AuFeV2 in P4/mmm, external pressure of 8 GPa
functional: DFT-PBEsol
change in volume: -3.682 %